DFT results

When MnCr2O6 in P-1 is calculated with r²SCAN+U, the E_form is -2.0 eV/atom. We ran DFT-r2SCAN on tetragonal CuCr2O4 in I41/amd, No. 141 and found that its E_form is -2.0 eV/atom. In experiments on it, the formation enthalpy is -1293.3 kJ/mol (tetragonal, 298 K).